Computed values

With HSE06 hybrid DFT, we obtain for an H interstitial near the Al<sub>2</sub>SiO<sub>5</sub>/GaN(0001) interface (interface 2: amorphous Al<sub>2</sub>SiO<sub>5</sub> on the (000-1) N-terminated face of GaN, site 2.3 Å into the Al<sub>2</sub>SiO<sub>5</sub>, bonded to 2 O at q = +1, to 1 Al at q = -1) (remark: one site in one model; shallow levels aren't counted) a stable charge with the Fermi level at the VBM of GaN of 1 e and a stable charge with the Fermi level at the CBM of GaN of -1 e.

Calculations on nitrogen vacancy near the interface of (1-100)-oriented GaN with Si<sub>3</sub>N<sub>4</sub> (layer: amorphous Si<sub>3</sub>N<sub>4</sub>, distance from interface 2: 5.2 Å, bonded atoms: 3 Si) with HSE06 hybrid DFT (remark: one site in one model; shallow levels aren't counted; its rebonding leaves an atom further out short of a bond) yield a stable charge with the Fermi level at the VBM of GaN of 3 e and a stable charge with the Fermi level at the CBM of GaN of 1 e.

Calculations on O on N's site with added H near the interface of Al2O3 on GaN(0001) (4.1 Å deep in GaN, interface 1, Ga-face (0001) GaN/Al<sub>2</sub>O<sub>3</sub>) with TASK (remark: one site in one model; shallow levels aren't counted; the passivant doesn't stay bonded at the defect; its depth differs with its charge) yield a stable charge with the Fermi level at the VBM of GaN of 2 e and a stable charge with the Fermi level at the CBM of GaN of 0.00 e.

With HSE06 hybrid DFT, we obtain for Ga vacancy point defect near the junction of GaN(0001) and Al<sub>0.5</sub>Ga<sub>0.5</sub>N lattice-coherent with it in the plane (Al<sub>0.5</sub>Ga<sub>0.5</sub>N side, 4.1 Å from interface 1, adjacent GaN (0001) with Ga polarity, 4 N bonded site) (remark: one site in one model; shallow levels aren't counted; the defect moves or rebonds away from this site) a stable charge with the Fermi level at the VBM of GaN of 4 e and a stable charge with the Fermi level at the CBM of GaN of -3 e.

Calculations on an O interstitial near the HfO<sub>2</sub>/GaN(0001) interface (0.5 Å into the GaN from interface 1, the Ga face, (0001), of GaN against HfO2, bonded to 4 Ga at charge +1, bonded to 1 Ga + 1 Hf + 1 N at charge 0) with HISS (remark: one site in one model; shallow levels aren't counted; includes a wider rearrangement of the stack; the defect moves or rebonds away from this site; its depth differs with its charge) yield a stable charge with the Fermi level at the VBM of GaN of 1 e and a stable charge with the Fermi level at the CBM of GaN of 0.00 e.

Calculations on S on N's site with added H near the interface of SiO2 on the polar faces of GaN (3.9 Å deep in GaN, interface 1, Ga-face (0001) GaN/SiO<sub>2</sub>) with TASK (remark: one site in one model; shallow levels aren't counted) yield a stable charge with the Fermi level at the VBM of GaN of 2 e and a stable charge with the Fermi level at the CBM of GaN of 0.00 e.